First-principles data

Formula & Symmetry & Case & Method & Remark & Result \\
\hline
P_Ru in Ru(10-11) (site depth 2.3 Å) & - & - & r²SCAN+rVV10 on rescaled rev-vdW-DF2 geometries & the same calculation in rev-vdW-DF2 missed its lab check on pure metals & substitution energy E_sub with PH3 gas minus 3/2 H2 as the P reservoir and solid Ru as the Ru reservoir 0.38 eV; segregation energy E_seg with respect to the same type of site at a depth of 4.4 Å (negative if this site is favoured) 0.03 eV \\
TiSi & Pnma & Mo migration by the vacancy mechanism, on Ti's site, paired with a vacancy of Ti, axes b < c < a, rich limits set by the pure elements or spontaneous vacancies, ignoring other compounds & r²SCAN & this method missed its lab check; diffusion in real samples may be far faster & diffusion activation energy at the equilibrium vacancy concentration under Ti-rich conditions 7.05 eV; diffusion activation energy at the equilibrium vacancy concentration under Si-rich conditions 5.44 eV \\
vacancy on the C site near the SiO2-on-4H-SiC(11-20) interface & - & 0.7 Å into the 4H-SiC from interface 1, at a site bonded to 4 Si & HISS & one site in one model; shallow levels aren't counted; the defect moves or rebonds away from this site; includes a wider rearrangement of the stack & stable charge state at the VBM of 4H-SiC 2 e; defect charge state with the Fermi level at the conduction band edge of 4H-SiC -2 e \\
aqueous [Ce(C6H6O7)(H2O)5]²⁺ & - & square antiprismatic, singlet, ligand bound by 1 alcohol O and 2 carboxyl O, protonated at carboxyl O ×2; ligand, in any protonation state: citrate & ωB97M-V/SMD//B3LYP-D4 with 12 explicit outer waters & - & total IAO charge on the outer water molecules 0.54 e \\